First-principles data

The reaction O-Zr(NEtMe)3* + H → O-Zr(NEtMe)2(NMeCHMe)* + H2 (hydrogen abstraction by a radical; following O-H* + Zr(NEtMe)4 → O-Zr(NEtMe)3* + HNEtMe; the grafted Zr is bonded to one O and one OH of the surface) on SiO₂(101) (α-cristobalite, 4.9 single silanols/nm²) (1.63 nm² supercell) was studied in r²SCAN+rVV10 (remark: the saddle may be that of another motion), where its change in the cell's outward dipole (at the transition state, from the surface before the step) equals -0.06 e Å.

Within r²SCAN+rVV10, the etch step (*Ge)2GeF2 + H2O(g) → (*Ge)GeF2(OH) + *GeH (H2O breaking the Ge-Ge back bond; once the site has reacted with 1 F2) on F/Ge(111) at a coverage of one F on every top-layer Ge atom (1.25 nm² surface cell) (remark: an adsorbed atom starts beneath the surface) is found to have a change in the cell's outward dipole (at the transition state, from the surface before the step) of 0.28 e Å, a Hirshfeld charge of the reacting O atom (at the transition state) of -0.19 e, a Hirshfeld charge of the reacting H atom (at the transition state) of 0.01 e and a change in the cell's outward dipole (with the products adsorbed, from the surface before the step) of 0.18 e Å.

The reaction O-H* + Mg(EtCp)2 → O-Mg(EtCp)* + EtCpH (first ligand exchange) on hydroxylated α-Al₂O₃(0001) surface with 15.3 nm⁻² of bridging OH (1.37 nm² supercell) was studied in r²SCAN+rVV10, where its change in the cell's outward dipole (after the step, with any gaseous product gone, from the surface before the step) equals -0.61 e Å.